First-principles data

TaNbCo4Al2 (P4/mmm) | PBEsol+DMFT | maximum long-time d-shell magnetic moment in the paramagnetic phase: 0.518 Bohr magnetons | largest unscreened (instantaneous) d-shell local moment: 1.704 Bohr magnetons | QP mass enhancement: 1.942
chalcopyrite CuGaS2, titanium dopant on a gallium site, x_Ti = 6.25% | PBEsol+DMFT | maximum long-time d-shell magnetic moment in the paramagnetic phase: 1.011 Bohr magnetons | largest unscreened (instantaneous) d-shell local moment: 1.559 Bohr magnetons
monoclinic NbVS5 (niobium vanadium sulfide) (P21/m), 2D form, layer number N = 1 | PBEsol+DMFT | maximum long-time d-shell magnetic moment in the paramagnetic phase: 0.642 Bohr magnetons | largest unscreened (instantaneous) d-shell local moment: 1.877 Bohr magnetons | QP mass enhancement: 1.647
trigonal Ti2Co3Ga intermetallic (P-3m1) | PBEsol+DMFT | maximum long-time d-shell magnetic moment in the paramagnetic phase: 0.517 Bohr magnetons | largest unscreened (instantaneous) d-shell local moment: 1.602 Bohr magnetons | QP mass enhancement: 1.764
monoclinic Ru2Ir3Co2 intermetallic (C2/m), (100)-oriented surface, 8.7 Å thick film | PBEsol+DMFT | maximum long-time d-shell magnetic moment in the paramagnetic phase: 1.241 Bohr magnetons | largest unscreened (instantaneous) d-shell local moment: 1.792 Bohr magnetons | QP mass enhancement: 1.987
cubic MgMnAu2 intermetallic (Fm-3m) | PBEsol+DMFT | maximum long-time d-shell magnetic moment in the paramagnetic phase: 3.756 Bohr magnetons | largest unscreened (instantaneous) d-shell local moment: 3.840 Bohr magnetons
CsNbP2O8 (C2/m), Cl substituting for O (site 3 of 3), 1 in 24 | PBEsol+DMFT | maximum long-time d-shell magnetic moment in the paramagnetic phase: 0.892 Bohr magnetons | largest unscreened (instantaneous) d-shell local moment: 1.525 Bohr magnetons
orthorhombic ScNiNO (Pmmm) | PBEsol+DMFT | maximum long-time d-shell magnetic moment in the paramagnetic phase: 1.839 Bohr magnetons | largest unscreened (instantaneous) d-shell local moment: 1.892 Bohr magnetons
tetragonal NbNi2Al intermetallic (P4/mmm), (110)-oriented surface, 9.8 Å thick film | PBEsol+DMFT | maximum long-time d-shell magnetic moment in the paramagnetic phase: 0.233 Bohr magnetons | largest unscreened (instantaneous) d-shell local moment: 1.794 Bohr magnetons | QP mass enhancement: 1.264
rhombohedral VO (vanadium oxide) (R-3m) | PBEsol+DMFT | maximum long-time d-shell magnetic moment in the paramagnetic phase: 0.535 Bohr magnetons | largest unscreened (instantaneous) d-shell local moment: 1.789 Bohr magnetons | QP mass enhancement: 1.892
L12 FePd3 (Pm-3m), aluminum dopant on an iron site, x_Al = 25% | PBEsol+DMFT | maximum long-time d-shell magnetic moment in the paramagnetic phase: 2.948 Bohr magnetons | largest unscreened (instantaneous) d-shell local moment: 3.061 Bohr magnetons
tetragonal RbK2Mn2F7 (rubidium potassium manganese fluoride) (I4/mmm), aluminum dopant on a manganese site, 1 of 4 replaced | PBEsol+DMFT (remark: not the ground state) | maximum long-time d-shell magnetic moment in the paramagnetic phase: 4.920 Bohr magnetons | largest unscreened (instantaneous) d-shell local moment: 4.928 Bohr magnetons
CrMo2CN2 (P-6m2), S substituting for N, 1 in 8 | PBEsol+DMFT | maximum long-time d-shell magnetic moment in the paramagnetic phase: 2.966 Bohr magnetons | largest unscreened (instantaneous) d-shell local moment: 3.340 Bohr magnetons
D022 VAl3 (I4/mmm), antimony dopant on an aluminum site (site 2 of 2), 1 of 27 replaced | PBEsol+DMFT | maximum long-time d-shell magnetic moment in the paramagnetic phase: 0.246 Bohr magnetons | largest unscreened (instantaneous) d-shell local moment: 1.878 Bohr magnetons
CrPO5, nitrogen dopant on a phosphorus site in a sheet, 1 of 4 replaced | PBEsol+DMFT | maximum long-time d-shell magnetic moment in the paramagnetic phase: 1.046 Bohr magnetons | largest unscreened (instantaneous) d-shell local moment: 1.813 Bohr magnetons
rock-salt CrN (Fm-3m), zinc dopant on a chromium site, 1 of 16 replaced | PBEsol+DMFT (remark: not the ground state) | maximum long-time d-shell magnetic moment in the paramagnetic phase: 2.734 Bohr magnetons | largest unscreened (instantaneous) d-shell local moment: 2.971 Bohr magnetons
tetragonal La2VPt3Si4 (lanthanum vanadium platinum silicide) (P-4m2), zinc dopant on a silicon site (site 2 of 3), 1 of 16 replaced | PBEsol+DMFT | maximum long-time d-shell magnetic moment in the paramagnetic phase: 1.582 Bohr magnetons | largest unscreened (instantaneous) d-shell local moment: 2.420 Bohr magnetons
orthorhombic ordered Li2MnBr3.5Cl0.5 (Imm2), dopants on mutually distant sites | PBEsol+DMFT | maximum long-time d-shell magnetic moment in the paramagnetic phase: 4.871 Bohr magnetons | largest unscreened (instantaneous) d-shell local moment: 4.883 Bohr magnetons
YNiO3 (Pnma) | PBEsol+DMFT | maximum long-time d-shell magnetic moment in the paramagnetic phase: 0.656 Bohr magnetons | largest unscreened (instantaneous) d-shell local moment: 1.380 Bohr magnetons | QP mass enhancement: 2.836
tetragonal FeRhCo2 intermetallic (I-4m2), (100)-oriented surface, 3.6 Å thick film | PBEsol+DMFT | maximum long-time d-shell magnetic moment in the paramagnetic phase: 2.860 Bohr magnetons | largest unscreened (instantaneous) d-shell local moment: 2.982 Bohr magnetons
TiAl3, (111) film, about 11 Å thick | PBEsol+DMFT | maximum long-time d-shell magnetic moment in the paramagnetic phase: 0.153 Bohr magnetons | largest unscreened (instantaneous) d-shell local moment: 1.669 Bohr magnetons | QP mass enhancement: 1.124
rhombohedral ordered Hf0.5Ti0.5VN2 (R3m), (11-20)-oriented surface, 4.5 Å thick film | PBEsol+DMFT | maximum long-time d-shell magnetic moment in the paramagnetic phase: 0.345 Bohr magnetons | largest unscreened (instantaneous) d-shell local moment: 1.779 Bohr magnetons | QP mass enhancement: 1.259
fcc RuH | PBEsol+DMFT | maximum long-time d-shell magnetic moment in the paramagnetic phase: 0.150 Bohr magnetons | largest unscreened (instantaneous) d-shell local moment: 1.549 Bohr magnetons
tetragonal IrRhCo2 intermetallic (I-4m2) | PBEsol+DMFT | maximum long-time d-shell magnetic moment in the paramagnetic phase: 0.529 Bohr magnetons | largest unscreened (instantaneous) d-shell local moment: 1.579 Bohr magnetons